Computed values

According to r2SCAN, Ca/Ti co-substituted wurtzite AlN with cation-site fractions of 16.7% Ca and 16.7% Ti ((0001) growth plane, -1% biaxial strain, disorder represented by a single quasi-random Al₃₂Ca₈Ti₈N₄₈ supercell) (remark: the same calculation in r2SCAN+rVV10 missed its lab check) has an ordinary component of the high-frequency dielectric tensor, E ⊥ c of 5.13 and an electronic dielectric constant along [0001] of 5.32. At the LDA level, wz-Al₀.₇₅Sc₀.₂₅N with a cation-site Y concentration of 16.7% ((0001) growth plane, -3% biaxial strain, disorder represented by a single quasi-random Al₂₈Sc₁₂Y₈N₄₈ supercell) (remark: the same calculation in r2SCAN+rVV10 missed its lab check) shows an ordinary component of the high-frequency dielectric tensor, E ⊥ c of 5.70 and an electronic dielectric constant along [0001] of 5.87. According to r2SCAN+rVV10, wz-Zn₀.₆₇Mg₀.₃₃O with a cation-site Ca concentration of 8.33% (fully relaxed, single Zn₂₈Mg₁₆Ca₄O₄₈ SQS) (remark: this method missed its lab check) has an ordinary component of the high-frequency dielectric tensor, E ⊥ c of 3.59 and an electronic dielectric constant along [0001] of 3.64. According to HSE06, Li/Si co-substituted wurtzite AlN with cation-site fractions of 4.17% Li and 8.33% Si (fully relaxed, single Al₄₂Si₄Li₂N₄₈ SQS) (remark: the same calculation in r2SCAN+rVV10 missed its lab check) has an ordinary component of the high-frequency dielectric tensor, E ⊥ c of 4.14 and an electronic dielectric constant along [0001] of 4.31. At the HSE06 level, Li/Ta co-substituted wurtzite GaN with cation-site fractions of 12.5% Li and 12.5% Ta (fully relaxed, single Ga₃₆Li₆Ta₆N₄₈ SQS) (remark: the same calculation in r2SCAN+rVV10 missed its lab check) shows an ordinary component of the high-frequency dielectric tensor, E ⊥ c of 5.48 and an electronic dielectric constant along [0001] of 5.75. At the PBEsol level, wurtzite AlN with In on 33.3% of the cation sites ((0001) film at -1% biaxial strain, one quasi-random Al32In16N48 cell) (remark: the same calculation in r2SCAN+rVV10 missed its lab check) shows an ordinary component of the high-frequency dielectric tensor, E ⊥ c of 5.43 and an electronic dielectric constant along [0001] of 5.74. At the LDA level, B/Gd co-substituted wurtzite AlN with cation-site fractions of 16.7% B and 16.7% Gd (fully relaxed, single Al₃₂B₈Gd₈N₄₈ SQS) (remark: the same calculation in r2SCAN+rVV10 missed its lab check) shows an ordinary component of the high-frequency dielectric tensor, E ⊥ c of 5.53 and an electronic dielectric constant along [0001] of 5.57. At the LDA level, wz-Al₀.₆₇Sc₀.₃₃N with a cation-site La concentration of 8.33% ((0001) growth plane, +3% biaxial strain, disorder represented by a single quasi-random Al₂₈Sc₁₆La₄N₄₈ supercell) (remark: the same calculation in r2SCAN+rVV10 missed its lab check) shows an ordinary component of the high-frequency dielectric tensor, E ⊥ c of 6.00 and an electronic dielectric constant along [0001] of 6.27. According to HSE06, Ga-substituted wurtzite Zn₀.₆₇Mg₀.₃₃O (cation-site fraction 12.5%) with compensating cation vacancies (cation-site fraction 6.25%) (fully relaxed, single Zn₂₃Mg₁₆Ga₆O₄₈ SQS) (remark: the same calculation in r2SCAN+rVV10 missed its lab check) has an ordinary component of the high-frequency dielectric tensor, E ⊥ c of 3.21 and an electronic dielectric constant along [0001] of 3.26. According to PBEsol, Zn/Hf co-substituted wurtzite Al₀.₇₅Sc₀.₂₅N with cation-site fractions of 4.17% Zn and 4.17% Hf (fully relaxed, single Al₃₂Sc₁₂Hf₂Zn₂N₄₈ SQS) (remark: the same calculation in r2SCAN+rVV10 missed its lab check) has an ordinary component of the high-frequency dielectric tensor, E ⊥ c of 5.43 and an electronic dielectric constant along [0001] of 5.74. According to PBEsol, Si-substituted wurtzite AlN (cation-site fraction 6.25%) with compensating cation vacancies (cation-site fraction 2.08%) ((0001) growth plane, +1% biaxial strain, disorder represented by a single quasi-random Al₄₄Si₃N₄₈ supercell) (remark: the same calculation in r2SCAN+rVV10 missed its lab check) has an ordinary component of the high-frequency dielectric tensor, E ⊥ c of 4.59 and an electronic dielectric constant along [0001] of 4.79. At the HSE06 level, wz-Al₀.₈₃Sc₀.₁₇N with a cation-site Y concentration of 2.08% (fully relaxed, single Al₃₉Sc₈YN₄₈ SQS) (remark: the same calculation in r2SCAN+rVV10 missed its lab check) shows an ordinary component of the high-frequency dielectric tensor, E ⊥ c of 4.51 and an electronic dielectric constant along [0001] of 4.68. According to HSE06, wurtzite Ga0.75Sc0.25N with Al on 50% of the cation sites (stress-free, one quasi-random Al24Sc12Ga12N48 cell) (remark: the same calculation in r2SCAN+rVV10 missed its lab check) has an ordinary component of the high-frequency dielectric tensor, E ⊥ c of 4.83 and an electronic dielectric constant along [0001] of 5.00. According to r2SCAN+rVV10, wurtzite ZnO with Ca on 25% of the cation sites ((0001) film at +1% biaxial strain, one quasi-random Zn36Ca12O48 cell) (remark: this method missed its lab check) has an ordinary component of the high-frequency dielectric tensor, E ⊥ c of 3.96 and an electronic dielectric constant along [0001] of 3.95. At the LDA level, wurtzite GaN with Mg on 8.33% of the cation sites and Ti on 8.33% of the cation sites ((0001) film at 0% biaxial strain, one quasi-random Ga40Mg4Ti4N48 cell) (remark: the same calculation in r2SCAN+rVV10 missed its lab check) shows an ordinary component of the high-frequency dielectric tensor, E ⊥ c of 5.96 and an electronic dielectric constant along [0001] of 6.25. At the r2SCAN+rVV10 level, wz-Al₀.₇₅Sc₀.₂₅N with a cation-site Lu concentration of 2.08% (fully relaxed, single Al₃₅Sc₁₂LuN₄₈ SQS) (remark: this method missed its lab check) shows an ordinary component of the high-frequency dielectric tensor, E ⊥ c of 4.85 and an electronic dielectric constant along [0001] of 5.05.